| Formula | Space group | Method | Result |
|---|---|---|---|
| ScZrRuRh | F-43m | PET-OMat-S (machine-learned potential) | volume 17.2 Å³ per atom |
| ordered In0.5Ga0.5P0.75As0.25 | Cmm2, orthorhombic | DFT-r2SCAN | bulk modulus 74 GPa |